La6SnBi (101) surface (P4/mmm, tetragonal), terminated by LaBi over 2 La by r²SCAN → vacuum work function 3.07 eV
tin(IV) pyrophosphate (SnP2O7) (P-1, triclinic), (1-10) face, terminated by O over O and PO by r²SCAN → surface energy per unit area 0.83 J/m²
YScPt2Ga4 (102) surface (Amm2, orthorhombic), terminated by Y over 2 Ga by r²SCAN → vacuum work function 3.52 eV
rhenium dioxide trifluoride (ReO2F3) (P2_1/c, monoclinic), (10-4) face, terminated by OF (out of ReO2F2) over ReOF (out of ReO2F2) and F, from the bulk band edges by r²SCAN+rVV10 → valence band maximum below the vacuum level 9.51 eV
Zn4SeS3 (R3m, rhombohedral), Gd at the Zn position, 3a (0, 0, 0.75) by HSE06 (remark: 4f levels left out) → (+1/0) defect level above the top of the valence band 2.69 eV, donor ionization energy (+1/0) 0.03 eV
β-Si3N4 (P63/m), Sn on Si's site, in the growth that favours it most by r²SCAN with HSE06 band edges → formation energy at the VBM for charge state 0 2.90 eV, formation energy at the VBM for charge state -1 8.05 eV, formation energy at the VBM for charge state -2 11.40 eV, formation energy at the VBM for charge state -3 17.68 eV, formation energy at the VBM for charge state -4 23.24 eV
fluorite-type nickel disilicide, single aluminum impurity atom by r²SCAN (remark: it replaces Si; with a chemical potential of -0.1 eV for the replaced atom) → impurity solution energy relative to its pure element -1.03 eV
Fe3Al2Si4 (Cmcm, orthorhombic), neutral Al vacancy defect, Al-rich chemical potentials by r²SCAN → E_form 1.21 eV
BaSc2Si3O10 (001) surface (P2_1/m, monoclinic), terminated by 2 O (out of BaO2) over Ba (out of BaO2) and Si2O2 by r²SCAN → occupied surface-state energy relative to the VBM 0.72 eV, E_CBM − ESS (lowest unoccupied surface state) 0.19 eV, isotropic surface stress f (tensile positive) 1.5 N/m
LaGdO3 (Ia-3, cubic), random-alloy phase by r²SCAN → ΔHf -3.69 eV per atom
CaSi(BO3)2 (R-3), Li on Ca's site by r²SCAN with HSE06 band edges (remark: further charges may be stable) → zero-phonon line energy E_ZPL for capture of an electron by the defect with charge 0 6.04 eV, relaxation energy for electron capture in charge state 0 1.52 eV, average phonon energy for electron capture in charge state 0 100 meV, S (Huang–Rhys, lower bound) for e⁻ capture at q = 0 15.2, classical barrier for nonradiative electron capture in the 0 charge state 3.35 eV, emission peak energy for radiative electron capture in charge state 0 4.52 eV
scheelite-type ScVO4 (I41/a), (101) surface, ending in ScO over O, from the bulk band edges by HSE06 → valence band maximum below the vacuum level 7.50 eV